Computed values

With r²SCAN-L, we obtain for P substituting for S (3-fold site) in V3Ag2SbS6 [P31m] (1 in 18) (remark: doubtful: it includes the strain energy of another functional's geometry) a substitution energy E_sub of 1.32 eV.

With DFT (PBEsol), we obtain for a neutral In-on-Pd antisite in ZrPdIn2 [P4/mmm] (32-atom cell, from the pure elements) a formation enthalpy of 2.15 eV.

With r2SCAN meta-GGA, we obtain for the Nb2Ru (11-20) surface [P-3m1, trigonal] (9.0 Å film) a surface energy per unit area of 2.54 J/m2.

With v2-sregTM, we obtain for VCdI4 [C2/m, monoclinic] a largest single-site spin moment (m_max) of 2.590 Bohr magnetons.

With TM, we obtain for HfZr2SnO8 [P-42m, tetragonal] an electron band mass of 1.08 m0.

With r2SCAN meta-GGA, we obtain for a Br dopant on an O site in cubic perovskite BaMoO3 [Pm-3m, cubic] (1 in 24) a mean density of states in a window of roughly ±0.4 eV centred on EF of 0.414 states/eV per atom.

Calculations on the MgSc2O (11-20) surface [R3m, rhombohedral] (9.6 Å film) with optB86b-vdW yield a mean density of states in a window of roughly ±0.2 eV centred on EF of 0.971 states/eV per atom.

Calculations on ZrSi2 [P21/m, monoclinic] with r2SCAN meta-GGA yield an a of 3.688 Å, a unit-cell parameter b of 3.668 Å, a c lattice constant of 7.654 Å, a calculated density of 4.871 g/cm^3, an average distance from each atom to its closest neighbor of 2.570 Å and an average distance between Zr and its 10 nearest neighbours of 2.814 Å. As measured, ZrSi2 (phase not stated) has a density of 4.88 g/cm³ (orthorhombic).

With r2SCAN meta-GGA, we obtain for the (001) surface of Nb6Mo5Cu [Immm] (13.5 Å film) a WF of 4.72 eV.

With r²SCAN+rVV10, we obtain for a Sn dopant on a Tl site in HCuTlSeO5 [P21/m, monoclinic] (1 in 4) (remark: not the ground state) a net spin magnetisation per cell of 3 Bohr magnetons and a largest single-site spin moment (m_max) of 0.639 Bohr magnetons.

With r2SCAN meta-GGA, we obtain for a neutral missing Pd atom in Ba2Pd6AlB [C2/m, monoclinic] (30-atom cell) a displacement d_max of the most displaced host atom of 0.263 Å.

Calculations on Pb substituting for Ga (6-fold site) in alpha-Ga4GeO8 [C2/m] (1 in 8) with HSE06 hybrid DFT yield a theoretical largest eigenvalue gap in the neighborhood of the Fermi level of 2.547 eV and a theoretical HOMO-LUMO gap of 0.000 eV.

Calculations on the neutral N interstitial in Pt3In [C2/m, monoclinic] (32-atom cell, Pt-rich) with AM05 (remark: doubtful: it includes the strain energy of another functional's geometry) yield a formation enthalpy of 2.39 eV.

With PBEsol+U, we obtain for CuMoO4 [Cmcm, orthorhombic] (remark: doubtful) a direction-averaged hole mass mh (harmonic mean) of 1.377 m0.

Calculations on the AlNbO4 (010) surface [P21212, orthorhombic] (9.9 Å film) with SevenNet-l3i5 (machine-learned potential) yield a surface energy per unit area of 0.97 J/m2.

Calculations on the TiAg2 (10-11) surface [P6/mmm, hexagonal] (8.9 Å film) with EAM (force field) (remark: doubtful: the reference from which the result counts may be unsound) yield a surface energy per unit area of 1.03 J/m2.

Calculations on the neutral H interstitial in HgZn2SeTe2 [Pm, monoclinic] (24-atom cell) with optB88-vdW yield a theoretical HOMO-LUMO gap of 0.000 eV.

With HISS+SOC, we obtain for a (10-10)-oriented slab of SrAl (about 12 Å thick) a theoretical bandgap energy of 0.00 eV.

With HSE06 hybrid DFT, we obtain for Ca5Pb3 [P63/mcm] a mean density of states in a window of roughly ±0.4 eV centred on EF of 0.503 states/eV per atom.

Calculations on the MnCo5 (110) surface [P4/mmm, tetragonal] (6.9 Å film) with MEAM (force field) yield a surface energy per unit area of 1.99 J/m2.

Calculations on a Re dopant on a Sn site in Ca2SnO4 [Pbam, orthorhombic] (1 in 4) with HSE06 hybrid DFT (remark: doubtful: it includes the strain energy of another functional's geometry) yield a substitution energy E_sub of 1.08 eV.

Calculations on the (100) surface of Pr2CuO4 [I4/mmm] (3.9 Å film) with DFT (PBEsol) yield a WF of 3.86 eV.

Calculations on a Pt dopant on a Cd site in CdCN2 [R-3m, rhombohedral] (1 in 16) with AM05 (remark: doubtful: it includes the strain energy of another functional's geometry) yield a substitution energy E_sub of 3.17 eV.

Calculations on the BaCuBiAs (100) surface [P4/nmm, tetragonal] (10.9 Å film) with vdW-DF2 yield a WF of 4.09 eV.

With TM, we obtain for Y3Sb2Se [P-3m1, trigonal] a mean density of states in a window of roughly ±0.4 eV centred on EF of 0.310 states/eV per atom.

Calculations on the RbNbCl6 (11-20) surface [R-3, rhombohedral] (4.7 Å film) with N12-SX yield an E_vac − E_CBM of 4.58 eV.

With DFT-LDA, we obtain for the Cs3Ag2Cl3Br2 (100) surface [I4/mmm, tetragonal] (5.1 Å film) an ionization potential of 5.52 eV.

With HSE06 hybrid DFT, we obtain for a P dopant on a Si site (site 8 of 10) in SnGeSi10 [Pmm2, orthorhombic] (1 in 20) a theoretical largest eigenvalue gap in the neighborhood of the Fermi level of 0.652 eV and a theoretical HOMO-LUMO gap of 0.000 eV.

Calculations on Ca4AuZn [P4/mmm, tetragonal] with r2SCAN meta-GGA yield a mean density of states in a window of roughly ±0.4 eV centred on EF of 0.757 states/eV per atom.

With HSE12s+SOC, we obtain for the Zn4S3Te (11-20) surface [R3m, rhombohedral] (7.8 Å film) a theoretical bandgap energy of 2.75 eV.

With PET-OMAD-S (machine-learned potential), we obtain for the (110) surface of ZrRhCuIn [F-43m] (6.8 Å film) a surface energy per unit area of 1.51 J/m2.

Calculations on a P dopant on a Se site (3-fold site) in LaRh6Se8 [R-3, rhombohedral] (1 in 16) with DFT (PBEsol) yield a substitution energy E_sub of 0.04 eV.